A Zr atom (bonded to 6 O at 2.02 to 2.27 Å; 4.2 Å from the defect's centre; 4.9 Å into the amorphous ZrO2 from the interface) at interstitial H (charge +1; 2.4 Å into the amorphous ZrO2 from the interface) in a stack of a-ZrO2 on a-Al2O3 was studied in r²SCAN ΔSCF on HSE06 geometries (remark: atoms' shifts narrowly missed their lab check; one small model of the interface), where its Zr 3d binding energy shift relative to the average inside the defect-free amorphous ZrO2 equals 0.13 eV. A Zr atom (bonded to 7 O at 1.99 to 2.71 Å; 6.9 Å from the defect's centre; 1.3 Å into the orthorhombic Hf0.5Zr0.5O2 from the interface) at interstitial H (charge +1; 1.0 Å into the amorphous SiO2 from the interface) in a stack of o-Hf0.5Zr0.5O2(100)/a-SiO2 heterostructure was studied in HSE06 ΔSCF (remark: atoms' shifts narrowly missed their lab check; one small model of the interface; the alloy is an ordered stand-in), where its Zr 3d core-level binding-energy shift relative to the mean line inside the defect-free orthorhombic Hf0.5Zr0.5O2 equals 0.33 eV.